Simulation summary

| formula | space group | case | theory | remark | result |
|---|---|---|---|---|---|
| Ta2F | Fmmm | neutral fluorine self-interstitial, 36 atoms per supercell | DFT-PBE | - | electronic density of states near the Fermi level (within about 0.4 eV) 0.627 states/eV per atom |
| Ba2ZrTaO6 | Fm-3m | - | DFT (LDA) | - | electronic density of states near the Fermi level (within about 0.4 eV) 0.180 states/eV per atom; Voigt–Reuss–Hill shear modulus 103.0 GPa; E_Hill 262.0 GPa; ω_max(Γ) of the simulation cell 793.0 cm-1; mixing energy relative to BaZrO3 and BaTaO3 in the Pm-3m structure -10.59 meV/atom; isotropic Poisson ratio (VRH) 0.272 |
| Fe2CoNi2 | Cm | Mn substituting for Fe (next to 2 Co, 4 Fe and 6 Ni), 7.14% Mn | DFT-PBE | doubtful: the average over energy may be far from the value at the Fermi level itself, and can even change the other way | electronic density of states near the Fermi level (within about 0.4 eV) 1.064 states/eV per atom |
| dhcp Al | P63/mmc | Ge substituting for Al (site 1 of 2), under +2% of biaxial strain in the (0001) plane, 1 in 36 | DFT-PBEsol | - | electronic density of states near the Fermi level (within about 0.4 eV) 0.418 states/eV per atom |